Simulation summary

Within r2SCAN, the (11-20) surface of YNi2CuGa4 (space group R-3m) (thickness t = 8.1 Å) is found to have a surface energy per unit area of 1.3 J/m².